Simulation summary

[DFT-PBEsol] V2WO8 (P1), P1 order with 30% unlike pairs: total energy with respect to the Cm configuration with 20% unlike-atom pairs = 19.95 meV atom⁻¹